At the r²SCAN level, rocksalt barium oxide shows a formation enthalpy of -2.76 eV per atom. Experimentally, BaO (Fm-3m) has a formation enthalpy of -548 kJ/mol (298.15 K). At the r2SCAN+rVV10 level, CdMn₃S₄ in P3m1 shows a shear modulus of 16 GPa and a Young's modulus of 45 GPa. According to r²SCAN, Cr₂Mo₃N₆ in Cm has a formation enthalpy of -0.73 eV per atom. At the r²SCAN level, Ti₃C in C2/m shows a formation enthalpy of -0.47 eV per atom. At the r2SCAN+U level, CoFe2Sc2O7 in P63mc shows a formation enthalpy of -2.53 eV per atom. At the r2SCAN+rVV10 level, In2GeTe4 in P1 shows a volume of 33.3 Å³/atom. According to r2SCAN+rVV10, a (111)-oriented surface of pyrite-type osmium diselenide has a surface energy of 1.82 J/m². According to r²SCAN, Cu₂TaO₄ in Ccc2 has a volume of 11.5 Å³/atom. According to r²SCAN, a (0001)-oriented surface of MnFeSc₂O₆ in P31m (remark: may be polar) has a surface energy of 1.39 J/m². At the r²SCAN level, Zr₁₂Ti₃CrRu₈O₄ in R-3m shows a formation enthalpy of -1.22 eV per atom. At the r2SCAN+rVV10 level, WAl₂As₄ in P1 shows a volume of 20.6 Å³/atom. According to r²SCAN, Ca₅Fe₂N₆ in C2/c has a formation enthalpy of -0.82 eV per atom. According to r2SCAN+U, CdFe₆In₆SnO₂₁ in P6₃/m has a shear modulus of 70 GPa and a Young's modulus of 186 GPa. At the r²SCAN level, ZrO2 in I4/m shows a calculated bandgap of 4.75 eV. Measurements on ZrO2 (phase not stated) find a band gap of 5.8 eV (gate oxide). At the r2SCAN+U+rVV10 level, Mn₂WO₇ in P2₁/c shows a largest atomic magnetic moment of 2.52 μ_B, a magnetization of 0.00 T and an energy change from FM to the most stable non-FM ordering of -15 meV per magnetic atom. At the r²SCAN level, Ca₄MgIr₃O₁₄ in R-3m shows a formation enthalpy of -1.90 eV per atom. At the r²SCAN level, La₃MoO₆ in P2₁/m shows a formation enthalpy of -3.22 eV per atom. At the r²SCAN level, a (211)-oriented surface of L12 Ni₃Ge in Pm-3m shows a surface energy of 2.12 J/m². At the r²SCAN level, TaSiN₃ in P6₃/mmc shows a formation enthalpy of -0.97 eV per atom. According to r²SCAN, CuSe in P-3m1 has a shear modulus of 23.4 GPa and a Young's modulus of 63.5 GPa. At the r2SCAN+rVV10 level, CdIn2GeAs4 in I-42m shows a net magnetization of 0.00 Bohr magnetons per atom. At the r²SCAN level, CaAg2HfO4 in C2/m shows a net magnetization of 0.00 Bohr magnetons per atom. According to PBEsol+DMFT at 600 K with a fixed double counting, TiCr2Al in Fm-3m (double counting: fixed, bands: pbesol, kelvin: 600) has a proportion of states on the magnetic ions at the poorer edge of the DMFT band gap, defined as 0 if the gap is absent or set by a broad band of 0.00 %. According to r²SCAN, Au₂RuO₅ in P1 has a volumetric mass density of 5.95 g/cm^3, a formation energy ΔEcp relative to the most competing phases of 177 meV atom⁻¹ and a cohesive energy (E_coh) of 3.78 eV per atom. At the r²SCAN level, CaZnUO5 in Pm shows a volume of 12.5 Å³/atom. At the r2SCAN+rVV10 level, Fe2(S2)(SO4)2·22H2O in P-1 shows an energy change from FM to the most stable non-FM ordering of -68 meV per magnetic atom. At the r²SCAN level, a (20-21)-oriented surface of Hf₂TaC₂N in P6₃/mmc shows a surface energy of 2.77 J/m². At the r2SCAN+rVV10 level, Cu₂Mn₄WTe₈ in P-42m shows a shear modulus of 15 GPa and a Young's modulus of 36 GPa. At the r²SCAN level, Mg₃SbN in R-3m shows a net magnetization of 0.00 Bohr magnetons per atom. At the r²SCAN level, Si₄CN₄ in Pna2₁ shows a net magnetization of 0.00 Bohr magnetons per atom. At the r²SCAN level, ZnMo₂O₅ in P-1 shows a formation enthalpy of -1.93 eV per atom. According to r2SCAN+rVV10, In2WO5(O2) in Pna21 (no spin) has a volumetric mass density of 7.17 g/cm^3 and a cohesive energy (E_coh) of 5.08 eV per atom.